Computed values

crystal	case	functional	remark	E_vac − E_F [eV]
Co2AsTe2	2D sheet, bilayer, parallel stacking, Te over Te	HISS+SOC	doubtful	5.3